Computed values

Crystal; Case; Theory; Result
gaseous HfCl2I; name: dichloroiodohafnium; ωB97M-V without VV10//ωB97X-D3(BJ); dipole moment μ 0.31 D
single gas-phase pair of neutral Nb and Pt atoms; most stable electronic state found, plus sign indicates excess positive charge on the Pt side; scalar-relativistic r2SCAN; "dipole moment at a separation of 1.4 Å 0.08 D; dipole moment at a separation of 1.5 Å -0.12 D; dipole moment at a separation of 1.6 Å -0.34 D; dipole moment at a separation of 1.8 Å -0.97 D; dipole moment at a separation of 2 Å -1.89 D"
single gas-phase pair of neutral Si and Ba atoms; most stable electronic state found, plus sign indicates excess positive charge on the Ba side; scalar-relativistic r2SCAN; "dipole moment at a separation of 0.25 Å 1.19 D; dipole moment at a separation of 0.3 Å -0.07 D; dipole moment at a separation of 0.35 Å -3.74 D; dipole moment at a separation of 0.4 Å -3.55 D; dipole moment at a separation of 0.45 Å -2.93 D; dipole moment at a separation of 0.5 Å -2.24 D"
gaseous GeH(NH2)2; name: diamidohydridogermanium; ωB97M-V without VV10//ωB97X-D3(BJ); dipole moment μ 1.66 D